Simulation summary

We ran rev-vdW-DF2 on Rh(cyclo[CCH2CH2CHCHCH2CH2CH]) adsorbed on Rh(100) and found that its shortest Rh_ads–Rh_surf distance is 2.52 Å, its smallest bond length between C of the adsorbate and Rh of the surface is 2.05 Å, its smallest bond length between H of the adsorbate and Rh of the surface is 1.83 Å, its d_max(Rh-C) within the adsorbate is 2.19 Å, its longest intra-adsorbate C-C bond length is 1.56 Å and its C–H bond length in the adsorbate is 1.20 Å.